When Hf₂O₈SiSn (#2) is calculated with PBEsol, the formation enthalpy is -2.84 eV/atom.